Task: estimate the LDA result for ZnW2Nb2Ti2 (I4mm, no. 107).
Answer: crystallographic density Dx 10.88 g/cm3, energy relative to competing phases 25 meV atom⁻¹ and density of states at the Fermi level 0.83 per eV per atom

Task: estimate the r2SCAN result for AlNi2Si3 (P-4m2, no. 115).
Answer: crystallographic density Dx 4.78 g/cm3, energy relative to competing phases -20 meV atom⁻¹, cohesive energy 4.96 eV/atom and density of states at the Fermi level 0.17 per eV per atom

Task: estimate the r2SCAN result for BeAlAsTe (Pmm2).
Answer: crystallographic density Dx 4.33 g/cm3, energy relative to competing phases 69 meV atom⁻¹ and cohesive energy 3.61 eV/atom

Q: What does r2SCAN+rVV10 give for BeMgTe2 (I-42d, no. 122)?
A: The crystallographic density Dx is 4.37 g/cm3, the energy relative to competing phases is 38 meV atom⁻¹ and the cohesive energy is 3.38 eV/atom.